Ziman's formula (on r2SCAN's electron-phonon coupling, with PBEsol's spin-orbit correction) run on Ti3WC4 in I4/mmm finished: rise of the phonon-limited resistivity with temperature at 300 K in r2SCAN, with any correction for spin-orbit coupling = 0.425 % per K
Ziman's formula (on r2SCAN's electron-phonon coupling, with PBEsol's spin-orbit correction) run on TiTa5C4 in C2/m finished: rise of the phonon-limited resistivity with temperature at 300 K in r2SCAN, with any correction for spin-orbit coupling = 0.426 % per K
Ziman's formula (on r2SCAN's electron-phonon coupling, with PBEsol's spin-orbit correction) run on Sc4Bi3Se in P4/mmm, spin-orbit: if heavy finished: rise of the phonon-limited resistivity with temperature at 300 K in r2SCAN, with any correction for spin-orbit coupling = 0.347 % per K
Ziman's formula (on r2SCAN's electron-phonon coupling, with PBEsol's spin-orbit correction) run on C15 Laves phase Pt2Ba finished: rise of the phonon-limited resistivity with temperature at 300 K in r2SCAN, with any correction for spin-orbit coupling = 0.342 % per K
Ziman's formula (on r2SCAN's electron-phonon coupling, with PBEsol's spin-orbit correction) run on hexagonal Hf3C2S in P6_3/mmc, No. 194 finished: rise of the phonon-limited resistivity with temperature at 300 K in r2SCAN, with any correction for spin-orbit coupling = 0.436 % per K
Ziman's formula (on r2SCAN's electron-phonon coupling, with PBEsol's spin-orbit correction) run on HfAs in Fm-3m, spin-orbit: if heavy finished: rise of the phonon-limited resistivity with temperature at 300 K in r2SCAN, with any correction for spin-orbit coupling = 0.340 % per K
Ziman's formula (on r2SCAN's electron-phonon coupling, with PBEsol's spin-orbit correction) run on orthorhombic Sn2RhCa in Cmcm, No. 63 finished: rise of the phonon-limited resistivity with temperature at 300 K in r2SCAN, with any correction for spin-orbit coupling = 0.351 % per K
Ziman's formula (on r2SCAN's electron-phonon coupling, with PBEsol's spin-orbit correction) run on Sc3IrO in Cmcm finished: rise of the phonon-limited resistivity with temperature at 300 K in r2SCAN, with any correction for spin-orbit coupling = 0.377 % per K
Ziman's formula (on r2SCAN's electron-phonon coupling, with PBEsol's spin-orbit correction) run on hexagonal SnGaSr in P6_3/mmc, No. 194 finished: rise of the phonon-limited resistivity with temperature at 300 K in r2SCAN, with any correction for spin-orbit coupling = 0.345 % per K
Ziman's formula (on r2SCAN's electron-phonon coupling, with PBEsol's spin-orbit correction) run on rock-salt ScSb in Fm-3m finished: rise of the phonon-limited resistivity with temperature at 300 K in r2SCAN, with any correction for spin-orbit coupling = 0.373 % per K
Ziman's formula (on r2SCAN's electron-phonon coupling, with PBEsol's spin-orbit correction) run on hexagonal GaZn2Pt in P6_3/mmc, No. 194 finished: rise of the phonon-limited resistivity with temperature at 300 K in r2SCAN, with any correction for spin-orbit coupling = 0.349 % per K
Ziman's formula (on r2SCAN's electron-phonon coupling, with PBEsol's spin-orbit correction) run on OsB in P-6m2 finished: rise of the phonon-limited resistivity with temperature at 300 K in r2SCAN, with any correction for spin-orbit coupling = 0.419 % per K
Ziman's formula (on r2SCAN's electron-phonon coupling, with PBEsol's spin-orbit correction) run on Zr4AuIn3 in P4/mmm, spin-orbit: if heavy finished: rise of the phonon-limited resistivity with temperature at 300 K in r2SCAN, with any correction for spin-orbit coupling = 0.352 % per K
Ziman's formula (on r2SCAN's electron-phonon coupling, with PBEsol's spin-orbit correction) run on tetragonal Sn4La10O3 in I4/mmm, No. 139 finished: rise of the phonon-limited resistivity with temperature at 300 K in r2SCAN, with any correction for spin-orbit coupling = 0.352 % per K
Ziman's formula (on r2SCAN's electron-phonon coupling, with PBEsol's spin-orbit correction) run on cubic Laves phase Pt2Ca finished: rise of the phonon-limited resistivity with temperature at 300 K in r2SCAN, with any correction for spin-orbit coupling = 0.347 % per K
Ziman's formula (on r2SCAN's electron-phonon coupling, with PBEsol's spin-orbit correction) run on tetragonal HfGeSe in P4/nmm, No. 129 finished: rise of the phonon-limited resistivity with temperature at 300 K in r2SCAN, with any correction for spin-orbit coupling = 0.368 % per K
Ziman's formula (on r2SCAN's electron-phonon coupling, with PBEsol's spin-orbit correction) run on orthorhombic PtBa2Ge3 in Fmmm, No. 69 finished: rise of the phonon-limited resistivity with temperature at 300 K in r2SCAN, with any correction for spin-orbit coupling = 0.348 % per K
Ziman's formula (on r2SCAN's electron-phonon coupling, with PBEsol's spin-orbit correction) run on cubic Rh3Hf in Pm-3m, No. 221 finished: rise of the phonon-limited resistivity with temperature at 300 K in r2SCAN, with any correction for spin-orbit coupling = 0.363 % per K
Ziman's formula (on r2SCAN's electron-phonon coupling, with PBEsol's spin-orbit correction) run on trigonal Sn2Te3 in P-3m1, No. 164 finished: rise of the phonon-limited resistivity with temperature at 300 K in r2SCAN, with any correction for spin-orbit coupling = 0.340 % per K
Ziman's formula (on r2SCAN's electron-phonon coupling, with PBEsol's spin-orbit correction) run on monoclinic Mo7Ta in C2/m, No. 12, spin-orbit: if heavy finished: rise of the phonon-limited resistivity with temperature at 300 K in r2SCAN, with any correction for spin-orbit coupling = 0.382 % per K
Ziman's formula (on r2SCAN's electron-phonon coupling, with PBEsol's spin-orbit correction) run on TaB in Cmcm finished: rise of the phonon-limited resistivity with temperature at 300 K in r2SCAN, with any correction for spin-orbit coupling = 0.439 % per K
Ziman's formula (on r2SCAN's electron-phonon coupling, with PBEsol's spin-orbit correction) run on cubic Ir4Ca3Ge4 in I-43m, No. 217 finished: rise of the phonon-limited resistivity with temperature at 300 K in r2SCAN, with any correction for spin-orbit coupling = 0.355 % per K
Ziman's formula (on r2SCAN's electron-phonon coupling, with PBEsol's spin-orbit correction) run on tetragonal Ir2Zr2Ca in I4/mmm, No. 139 finished: rise of the phonon-limited resistivity with temperature at 300 K in r2SCAN, with any correction for spin-orbit coupling = 0.353 % per K
Ziman's formula (on r2SCAN's electron-phonon coupling, with PBEsol's spin-orbit correction) run on cubic Bi3Sr in Pm-3m, No. 221 finished: rise of the phonon-limited resistivity with temperature at 300 K in r2SCAN, with any correction for spin-orbit coupling = 0.335 % per K
Ziman's formula (on r2SCAN's electron-phonon coupling, with PBEsol's spin-orbit correction) run on tetragonal OsMg3Sc2 in P4/mmm, No. 123 finished: rise of the phonon-limited resistivity with temperature at 300 K in r2SCAN, with any correction for spin-orbit coupling = 0.376 % per K
Ziman's formula (on r2SCAN's electron-phonon coupling, with PBEsol's spin-orbit correction) run on YbSn3 in Pm-3m finished: rise of the phonon-limited resistivity with temperature at 300 K in r2SCAN, with any correction for spin-orbit coupling = 0.342 % per K
Ziman's formula (on r2SCAN's electron-phonon coupling, with PBEsol's spin-orbit correction) run on tetragonal Au4Ag2Ba in I4/mmm, No. 139 finished: rise of the phonon-limited resistivity with temperature at 300 K in r2SCAN, with any correction for spin-orbit coupling = 0.339 % per K
Ziman's formula (on r2SCAN's electron-phonon coupling, with PBEsol's spin-orbit correction) run on orthorhombic Pt2ScSi in Cmcm, No. 63 finished: rise of the phonon-limited resistivity with temperature at 300 K in r2SCAN, with any correction for spin-orbit coupling = 0.358 % per K
Ziman's formula (on r2SCAN's electron-phonon coupling, with PBEsol's spin-orbit correction) run on hexagonal TaGe2 in P6_222, No. 180 finished: rise of the phonon-limited resistivity with temperature at 300 K in r2SCAN, with any correction for spin-orbit coupling = 0.361 % per K
Ziman's formula (on r2SCAN's electron-phonon coupling, with PBEsol's spin-orbit correction) run on cubic HfCu3Te4 in P-43m, No. 215 finished: rise of the phonon-limited resistivity with temperature at 300 K in r2SCAN, with any correction for spin-orbit coupling = 0.348 % per K
Ziman's formula (on r2SCAN's electron-phonon coupling, with PBEsol's spin-orbit correction) run on tetragonal Hf3Se2 in I4/mmm, No. 139 finished: rise of the phonon-limited resistivity with temperature at 300 K in r2SCAN, with any correction for spin-orbit coupling = 0.347 % per K
Ziman's formula (on r2SCAN's electron-phonon coupling, with PBEsol's spin-orbit correction) run on Sc2NiPt in Fm-3m, spin-orbit: if heavy finished: rise of the phonon-limited resistivity with temperature at 300 K in r2SCAN, with any correction for spin-orbit coupling = 0.345 % per K